{"formula": "InSbCl6", "sg": "P312", "case": "neutral Cl vacancy, 24-atom cell, from the pure elements", "xc": "r2SCAN+D3(BJ)-ATM", "remark": "doubtful: it includes the strain energy of another functional's geometry", "ΔEf [eV]": 2.79}